First-principles data

ZrSnTe4 (I-4, #82) was studied in r2SCAN meta-GGA (remark: doubtful), where its static dielectric constant equals 13.9.
Within SOGGA, Ca2Mn4PbGe3 (Amm2) (on the lattice of Ba2Mn4PbGe3) is found to have a density of states within about 0.2 eV of the Fermi level of 0.595 states/eV per atom, a spin polarisation near the Fermi level of -18.27 % and a largest spin moment on one atom of 2.488 μB.
Au2Si (Cmcm, #63) was studied in PET-MAD-S 1.6 (machine-learned potential), where its volume equals 19.3 Å³/atom.
Within Stillinger-Weber (force field), Cd3Hg2Zn3S8 (P3m1) (-1% biaxial strain in the (0001) plane) is found to have a lowest optical phonon at the zone centre (negative if imaginary) of 25.99 cm⁻¹.
MgZrPdAg (F-43m, #216) was studied in r2SCAN meta-GGA, where its volume equals 18.1 Å³/atom.
Within HSE06 hybrid DFT, Mg2Cd5STe6 (R3m, #160) (+2.4% biaxial strain in the (0001) plane) is found to have a lowest optical phonon at the zone centre (negative if imaginary) of 18.35 cm⁻¹.
Cs4BiAsSb4 (Fmm2, #42) (on the lattice of Fr4BiAsSb4) was studied in r2SCAN meta-GGA (remark: without LO-TO splitting), where its highest zone-center phonon equals 233 cm-1.
SrIn2H2 (P-3m1) was studied in DFT (PBEsol), where its volume equals 18.7 Å³/atom.
2H-NbS2 (P63/mmc) (+1% uniaxial strain along [11-20]) was studied in PBEsol+DMFT, where its largest lasting moment of a d shell in the paramagnet equals 0.248 μB, its largest instantaneous moment of a d shell equals 1.690 μB and its mass enhancement of the quasiparticles equals 1.174.
Within HSE12s, CdPb2As2 (R-3m, #166) (on the lattice of CdSn2As2) is found to have a density of states within about 0.2 eV of the Fermi level of 0.239 states/eV per atom.
CuNiSn4 (P4/mmm) was studied in DFT-LDA, where its theoretical band gap equals 0.00 eV.
IrRu (Pm-3m, #221) was studied in HSE06 hybrid DFT, where its magnetic moment equals 1.57 μB/atom.
TaVN2 (P31m, #157) was studied in SevenNet-0 (machine-learned potential), where its lowest optical phonon at the zone centre (negative if imaginary) equals -58.29 cm⁻¹.
ordered In0.75Al0.25As (R3m, #160) (+2.4% uniaxial strain along [11-20]) was studied in HSE12s, where its theoretical band gap equals 0.76 eV.
HfZr3SSe7 (P3m1) was studied in HSE06+D3(BJ), where its formation energy equals -1.59 eV/atom.
BaCa3Al8 (P3m1) was studied in OFR2, where its density of states within about 0.4 eV of the Fermi level equals 0.462 states/eV per atom.
Within r2SCAN meta-GGA, WNi3Cd2 (P4/mmm, #123) is found to have a formation energy of 0.09 eV/atom.
Sr4SnTe5 (I4/mmm, #139) (-1.5% uniaxial strain along [001]) was studied in MACE-MPA-0 (machine-learned potential), where its volume equals 36.6 Å³/atom.
VPbO2 (R-3m, #166) was studied in SevenNet-l3i5 (machine-learned potential) (remark: without LO-TO splitting), where its highest zone-center phonon equals 475 cm-1.
Hf2TaCN (R3m, #160) was studied in optB86b-vdW (remark: doubtful: it includes the strain energy of another functional's geometry), where its formation energy equals -1.14 eV/atom.
GaSbSe4 (P-42c, #112) was studied in PET-OMat-S+D3(BJ) (machine-learned potential) (remark: without LO-TO splitting), where its highest zone-center phonon equals 278 cm-1.
CuPt (P4/mmm, #123) was studied in HISS (remark: without LO-TO splitting), where its highest zone-center phonon equals 229 cm-1.
AgPdGa (P-6m2, #187) was studied in PET-OMat-S (machine-learned potential), where its formation energy equals -0.32 eV/atom.
Within DFT-LDA, Pt7Al (Fm-3m, #225) (on the lattice of Ir7Al) (remark: doubtful) is found to have a density of states within about 0.2 eV of the Fermi level of 0.996 states/eV per atom.